| crystal | symmetry | system | theory | d_min(N-Mo) [Å] |
|---|---|---|---|---|
| Mo | Im3̄m | pair of substitutional tungsten (replacing molybdenum) and interstitial nitrogen atoms, cell with 108 lattice sites, defect–defect distance 3.93 Å, 1 bridging host atom, N 6-fold coordinated to Mo | r2SCAN | 1.94 |